When tetragonal B4BeCaH16 (P-4) is calculated with r2SCAN+rVV10, the mass per unit volume is 1.01 g/cc and the cohesive energy of the solid is 3.35 eV per atom.